bare (-111) surface of monoclinic HfO2, C atom (in C3H5O2; bonded to 2 H and 2 C) of reacted EtCOOH (split into C3H5O2 (on Hf) and H (on O)), coverage 0.76 per nm²
functional: PBEsol ΔSCF on r²SCAN+rVV10 geometries
remark: its lab check passed, but had no case like this; other products may be lower
EB(C 1s) (adsorbate-free surface E_vac = 0, calibrated to one experimental line): 290.49 eV

α-quartz SiO2(0001) with 9.7 F per nm², etch step (*O)SiF3 + Cl2(g) → *OCl + SiClF3(g) (Cl2 breaking the last Si-O back bond; once the site has reacted with 1 HF), 1.44 nm² cell
functional: transition-state theory on ωB97M-V//r²SCAN+rVV10
remark: r2SCAN+rVV10 missed its lab check on barriers; a lower path may exist
log10 of the gas-surface reaction rate per open site in s⁻¹ at 1 Torr and 25 °C, gas phase as the initial state: -51.1
log10 of the gas-surface reaction rate per open site in s⁻¹ at 1 Torr and 250 °C, gas phase as the initial state: -28.3
log10 of the gas-surface reaction rate per open site in s⁻¹ at 1 Torr and 600 °C, gas phase as the initial state: -16.0
log10 of the kinetic constant in s⁻¹ for the adsorbed molecule passing over the barrier at 25 °C: -44.9
log10 of the kinetic constant in s⁻¹ for the adsorbed molecule passing over the barrier at 250 °C: -20.8